DFT results

| compound | case | theory | remark | result |
|---|---|---|---|---|
| amorphous indium-zinc oxide (1:1 In:Zn) | O atom (bonded to 3 In and 1 Zn; 3.93 Å from the defect) at interstitial H (charge -1; as H on metal; nearest metals In at 1.8 Å, In at 1.9 Å, Zn at 2.9 Å, Zn at 3.0 Å and Zn at 3.2 Å) | HSE06 on r2SCAN geometries | such values missed their lab check; a learned potential made the glass; usually not the lowest form at this charge | ¹⁷O quadrupole coupling constant (C_Q) 1.52 MHz |
| amorphous In-Ga-Zn oxide (In:Ga:Zn = 3:1:1) | O atom (bonded to 3 In; 2.66 Å from the defect) at interstitial H (charge -1; as H on metal; nearest metals In at 1.9 Å, In at 2.2 Å, Ga at 2.8 Å, Zn at 2.9 Å and In at 2.9 Å) | DFT-r2SCAN | such values missed their lab check; a learned potential made the glass; usually not the lowest form at this charge | ¹⁷O quadrupole coupling constant (C_Q) 4.75 MHz; asymmetry η_Q of the quadrupole coupling tensor 0.36 |
| amorphous phase of In-Ga-Zn-O with 3:2:1 cation stoichiometry | O atom (bonded to 3 In and 1 Zn at 1.96 to 2.25 Å), pristine structure from quench run 6 | LAK on r2SCAN geometries | such values missed their lab check; a learned potential made the glass | ¹⁷O quadrupole coupling constant (C_Q) 2.58 MHz |
| amorphous In-Zn oxide (In:Zn = 5:1) | O atom (bonded to 3 In and 1 Zn; 3.29 Å from the defect) at an O vacancy (charge 0; the missing O was bonded to 3 In; nearest metals In at 1.8 Å, In at 1.9 Å, In at 2.2 Å, Zn at 3.4 Å and Zn at 3.5 Å) | DFT-r2SCAN | such values missed their lab check; a learned potential made the glass; it may ionize in a larger cell; includes a lasting rearrangement of the glass | ¹⁷O quadrupole coupling constant (C_Q) -3.11 MHz; asymmetry η_Q of the quadrupole coupling tensor 0.50 |
| amorphous phase of In-Ga-Zn-O with 5:1:6 cation stoichiometry | O atom (bonded to 1 In and 3 Zn; 3.84 Å from the defect) at an O vacancy (charge 0; the missing O was bonded to 1 In, 1 Ga and 2 Zn; nearest metals Ga at 1.4 Å, Zn at 1.6 Å, Zn at 1.7 Å, In at 2.7 Å and Zn at 3.3 Å) | LAK on r2SCAN geometries | such values missed their lab check; a learned potential made the glass | ¹⁷O quadrupole coupling constant (C_Q) 1.92 MHz |
| amorphous phase of In-Ga-Zn-O with 2:3:1 cation stoichiometry | O atom (bonded to 1 In and 2 Ga at 1.86 to 2.10 Å), pristine structure from quench run 4 | LAK on r2SCAN geometries | such values missed their lab check; a learned potential made the glass | ¹⁷O quadrupole coupling constant (C_Q) 4.92 MHz |
| amorphous In-Ga oxide (In:Ga = 1:5) | O atom (bonded to 3 Ga; 2.70 Å from the defect) at an O vacancy holding two H (charge +2; as one H on metal and a hydroxyl; the missing O was bonded to 1 In and 2 Ga; nearest metals Ga at 1.8 Å, Ga at 1.9 Å, In at 2.5 Å, Ga at 3.2 Å and Ga at 3.6 Å) | DFT-r2SCAN | such values missed their lab check; a learned potential made the glass | ¹⁷O quadrupole coupling constant (C_Q) 5.85 MHz; asymmetry η_Q of the quadrupole coupling tensor 0.28 |
| amorphous In-Ga-Zn oxide (In:Ga:Zn = 3:1:2) | O atom (bonded to 1 In and 2 Ga; 4.00 Å from the defect) at an O vacancy (charge 0; the missing O was bonded to 3 In; nearest metals In at 1.9 Å, In at 1.9 Å, In at 2.3 Å, Zn at 3.5 Å and Zn at 3.5 Å) | DFT-r2SCAN | such values missed their lab check; a learned potential made the glass | ¹⁷O quadrupole coupling constant (C_Q) 5.16 MHz; asymmetry η_Q of the quadrupole coupling tensor 0.32 |
| amorphous phase of In-Ga-Zn-O with 1:4:1 cation stoichiometry | O atom (bonded to 1 In, 1 Ga and 1 Zn; 2.81 Å from the defect) at interstitial H (charge +1; as a hydroxyl; nearest metals Ga at 2.4 Å, Ga at 2.6 Å, In at 2.6 Å, Zn at 2.8 Å and In at 3.3 Å) | HSE06 on r2SCAN geometries | such values missed their lab check; a learned potential made the glass; includes a lasting rearrangement of the glass | ¹⁷O quadrupole coupling constant (C_Q) 4.69 MHz |
| amorphous gallium-zinc oxide (5:1 Ga:Zn) | O atom (bonded to 3 Ga at 1.82 to 1.95 Å) (the higher in coupling of 2 such), pristine structure from quench run 3 | r2SCAN with semicore states | such values missed their lab check; a learned potential made the glass | ¹⁷O quadrupole coupling constant (C_Q) 6.09 MHz |
| amorphous indium-gallium oxide (2:1 In:Ga) | O atom (of a hydroxyl; neighbours In at 2.10 Å (which has 6 O), In at 2.12 Å (6 O); H at 0.982 Å; 0.98 Å from the defect) at interstitial H (charge +1; as a hydroxyl; nearest metals In at 2.5 Å, In at 2.5 Å, In at 2.6 Å, In at 2.9 Å and Ga at 3.0 Å) | DFT-r2SCAN | such values missed their lab check; a learned potential made the glass; the sign means little, as η is near 1 | ¹⁷O quadrupole coupling constant (C_Q) -4.94 MHz; asymmetry η_Q of the quadrupole coupling tensor 0.84 |
| amorphous Ga2O3 | O atom (bonded to 3 Ga; 2.89 Å from the defect) (the lower in coupling of 2 such) at interstitial H (charge -1; as a hydroxyl; nearest metals Ga at 2.5 Å, Ga at 2.6 Å, Ga at 2.9 Å, Ga at 3.2 Å and Ga at 3.2 Å) | LAK on r2SCAN geometries | such values missed their lab check; a learned potential made the glass; it may ionize in a larger cell; metals trap two of the electrons | ¹⁷O quadrupole coupling constant (C_Q) 4.98 MHz |
| amorphous In-Ga-Zn oxide (In:Ga:Zn = 4:1:1) | O atom (bonded to 4 In and 1 Ga at 2.09 to 2.54 Å), defect-free, quenched sample 5 | LAK on r2SCAN geometries | such values missed their lab check; a learned potential made the glass | ¹⁷O quadrupole coupling constant (C_Q) -2.03 MHz |
| amorphous indium-gallium oxide (1:2 In:Ga) | O atom (bonded to 1 In and 2 Ga at 1.82 to 2.33 Å), pristine structure from quench run 8 | LAK on r2SCAN geometries | such values missed their lab check; a learned potential made the glass | ¹⁷O quadrupole coupling constant (C_Q) 5.73 MHz |
| amorphous In-Zn oxide (In:Zn = 1:5) | O atom (bonded to 4 Zn; 3.59 Å from the defect) at interstitial H (charge +1; as a hydroxyl; nearest metals Zn at 2.4 Å, Zn at 2.4 Å, Zn at 2.5 Å, Zn at 2.6 Å and Zn at 2.7 Å) | DFT-r2SCAN | such values missed their lab check; a learned potential made the glass; includes a lasting rearrangement of the glass; the sign means little, as η is near 1 | ¹⁷O quadrupole coupling constant (C_Q) -1.63 MHz; asymmetry η_Q of the quadrupole coupling tensor 0.90 |
| amorphous gallium-zinc oxide (1:2 Ga:Zn) | O atom (bonded to 2 Ga and 2 Zn; 3.53 Å from the defect) at an O vacancy holding one H (charge -1; as H on metal; the missing O was bonded to 1 Ga and 3 Zn; nearest metals Zn at 1.3 Å, Ga at 1.7 Å, Zn at 2.0 Å, Zn at 2.1 Å and Zn at 3.2 Å) | LAK on r2SCAN geometries | such values missed their lab check; a learned potential made the glass; it may ionize in a larger cell; metals trap two of the electrons, and in HSE06 such forms are almost never as stable as charge +1 | ¹⁷O quadrupole coupling constant (C_Q) 4.04 MHz |
| InGaZnO4 in the amorphous state | O atom (bonded to 2 In and 1 Ga; 3.41 Å from the defect) at an O vacancy with one H 4.0 Å away (charge -1; as H on metal; the missing O was bonded to 1 In, 1 Ga and 1 Zn; the metals nearest to the vacant site are Ga at 1.4 Å, In at 1.7 Å, Zn at 2.2 Å, Zn at 3.3 Å and In at 3.5 Å) | HSE06 on r2SCAN geometries | such values missed their lab check; a learned potential made the glass; metals trap two of the electrons, and in HSE06 such forms are almost never as stable as charge +1 | ¹⁷O quadrupole coupling constant (C_Q) 4.06 MHz |
| In2O3 in the amorphous state | O atom (bonded to 4 In; 3.71 Å from the defect) at an O vacancy with one H 2.1 Å away (charge -1; as H on metal; the missing O was bonded to 3 In; the metals nearest to the vacant site are In at 1.6 Å, In at 1.8 Å, In at 2.1 Å, In at 3.6 Å and In at 3.8 Å) | LAK on r2SCAN geometries | such values missed their lab check; a learned potential made the glass; it may ionize in a larger cell; metals trap two of the electrons, and in HSE06 such forms are almost never as stable as charge +1; the sign means little, as η is near 1 | ¹⁷O quadrupole coupling constant (C_Q) -2.82 MHz |
| amorphous phase of In-Ga-Zn-O with 1:1:4 cation stoichiometry | O atom (bonded to 1 In, 1 Ga and 1 Zn; 2.96 Å from the defect) at interstitial H (charge +1; as a hydroxyl; nearest metals Zn at 2.4 Å, Ga at 2.4 Å, Zn at 2.6 Å, In at 2.7 Å and Ga at 3.3 Å) | HSE06 on r2SCAN geometries | such values missed their lab check; a learned potential made the glass; includes a lasting rearrangement of the glass | ¹⁷O quadrupole coupling constant (C_Q) 5.01 MHz |
| amorphous phase of In-Ga-Zn-O with 1:1:2 cation stoichiometry | O atom (neighbours Zn at 1.88 Å (which has 3 O), Zn at 1.88 Å (3 O), Zn at 1.99 Å (3 O), In at 2.28 Å (5 O); 2.93 Å from the defect) at an O vacancy holding one H (charge +1; as H on metal; the missing O was bonded to 1 Ga and 2 Zn; nearest metals Ga at 1.9 Å, Zn at 1.9 Å, Zn at 2.5 Å, Ga at 3.3 Å and Zn at 3.4 Å) | DFT-r2SCAN | such values missed their lab check; a learned potential made the glass | ¹⁷O quadrupole coupling constant (C_Q) -1.92 MHz; asymmetry η_Q of the quadrupole coupling tensor 0.52 |
| amorphous phase of In-Ga-Zn-O with 10:1:1 cation stoichiometry | O atom (bonded to 3 In and 1 Ga; 2.79 Å from the defect) at an O vacancy (charge 0; the missing O was bonded to 2 Ga and 1 Zn; nearest metals Ga at 1.5 Å, Ga at 1.7 Å, Zn at 2.1 Å, Ga at 3.2 Å and In at 3.5 Å) | LAK on r2SCAN geometries | such values missed their lab check; a learned potential made the glass; it may ionize in a larger cell | ¹⁷O quadrupole coupling constant (C_Q) -2.14 MHz |
| amorphous phase of In-Ga-Zn-O with 1:3:6 cation stoichiometry | O atom (bonded to 1 In, 1 Ga and 2 Zn; 3.32 Å from the defect) at an O vacancy holding two H (charge 0; as two H on metals; the missing O was bonded to 4 Zn; nearest metals Zn at 1.8 Å, Zn at 2.1 Å, Zn at 2.4 Å, Zn at 2.8 Å and Ga at 3.4 Å) | DFT-r2SCAN | such values missed their lab check; a learned potential made the glass | ¹⁷O quadrupole coupling constant (C_Q) -3.44 MHz; asymmetry η_Q of the quadrupole coupling tensor 0.64 |
| amorphous indium-zinc oxide (2:1 In:Zn) | O atom (bonded to 4 In; 3.15 Å from the defect) at interstitial H (charge -1; as H on metal; nearest metals Zn at 1.8 Å, In at 1.9 Å, Zn at 2.3 Å, Zn at 2.9 Å and In at 3.5 Å) | DFT-r2SCAN | such values missed their lab check; a learned potential made the glass; usually not the lowest form at this charge | ¹⁷O quadrupole coupling constant (C_Q) 2.12 MHz; asymmetry η_Q of the quadrupole coupling tensor 0.01 |
| amorphous phase of In-Ga-Zn-O with 2:1:3 cation stoichiometry | O atom (bonded to 2 In and 2 Zn; 3.08 Å from the defect) at an O vacancy holding one H (charge -1; as H on metal; the missing O was bonded to 2 In and 1 Ga; nearest metals In at 1.9 Å, Ga at 1.9 Å, In at 2.4 Å, Zn at 2.6 Å and Zn at 3.3 Å) | HSE06 on r2SCAN geometries | such values missed their lab check; a learned potential made the glass; it may ionize in a larger cell; metals trap two of the electrons, and in HSE06 such forms are almost never as stable as charge +1 | ¹⁷O quadrupole coupling constant (C_Q) 2.99 MHz |